Calculated properties

r2SCAN+rVV10 predicts that Bi2Gd6Os [P-62m] has a mass density of 10.15 g/cm3, an E_compound − E_competing phases of -30 meV atom⁻¹, an atomisation energy per atom of 5.02 eV atom⁻¹ and a DOS at the Fermi level of 0.73 per eV per atom.